Calculated properties

| Compound | Symmetry | Theory | G-modulus [GPa] | Young's modulus of elasticity [GPa] | measured |
|---|---|---|---|---|---|
| NbPt12Ga3 | P4/mmm | DFT (r2SCAN) | 84 | 226 | - |
| BaO | No. 187 | r2SCAN+rVV10 | 23 | 62 | BaO (rock salt, Fm-3m): shear modulus = 36.79 GPa (296 K, adiabatic, Hill average of single-crystal constants, ultrasonic pulse) |
| Ba3SrGe2 | P-62m | DFT (r2SCAN) | 15 | 37 | - |
| AlTi2O5F | No. 87 | DFT (r2SCAN) | 63 | 163 | - |
| RbNiO2 | No. 12 | r2SCAN+U | 16 | 43 | - |
| Na4Li3Ag2Mg3Te8 | No. 156 | DFT (r2SCAN) | 11 | 29 | - |
| Y3Zr2Pt3 | No. 193 | DFT (r2SCAN) | 28 | 77 | - |
| Ti5Te8 | R3 | DFT-PBEsol | 32 | 79 | - |
| Na2Ba4O5 | R-3m | r2SCAN+rVV10 | 30 | 80 | - |
| GdMg11TiSi11O36 | No. 6 | DFT (r2SCAN) | 111 | 284 | - |
| HoZnPO | No. 129 | DFT (r2SCAN) | 42 | 108 | - |
| MgSc5Nb6O24 | No. 2 | DFT (r2SCAN) | 68 | 180 | - |
| Na4P2S6 | No. 12 | r2SCAN+rVV10 | 15 | 38 | - |
| ordered Ge0.125Si0.875 | No. 4 | r2SCAN+rVV10 | 61 | 150 | - |
| CsLi2Ba2Pt2 | No. 139 | r2SCAN+rVV10 | 8 | 20 | - |
| LaCo4P12 | Im-3 | DFT (r2SCAN) | 106 | 258 | - |
| AgPt2Se3 | No. 164 | r2SCAN+rVV10 | 26 | 69 | - |
| Sr11InSb9 | No. 45 | r2SCAN+rVV10 | 24 | 58 | - |
| WNiP2 | No. 194 | DFT (r2SCAN) | 122 | 306 | - |
| Ho4IrAl | No. 216 | DFT (r2SCAN) | 34 | 88 | - |
| GaGe2As | No. 122 | r2SCAN+rVV10 | 46 | 113 | - |
| NH4MgF3 | I4/mcm | DFT (r2SCAN) | 46 | 114 | - |
| Ca4Bi2Se | No. 227 | DFT (r2SCAN) | 10 | 28 | - |
| Ir13Ga12Si16 | No. 221 | DFT (r2SCAN) | 76 | 200 | - |
| ScRhV2O8 | No. 58 | r2SCAN+U | 51 | 130 | - |
| BaCaSn | No. 62 | DFT (r2SCAN) | 20 | 48 | - |
| Ti4Co9Al3 | No. 139 | DFT (r2SCAN) | 110 | 272 | - |
| Ir5Zn2SiB2 | No. 127 | DFT (r2SCAN) | 106 | 283 | - |
| Cu3HfO4 | No. 12 | DFT (r2SCAN) | 29 | 80 | - |
| Ba2TaAs3 | No. 15 | r2SCAN+rVV10 | 18 | 46 | - |
| Li2Hf3Te7 | No. 146 | DFT (r2SCAN) | 16 | 40 | - |
| KCa4Hg2TlC16 | No. 164 | r2SCAN+rVV10 | 58 | 142 | - |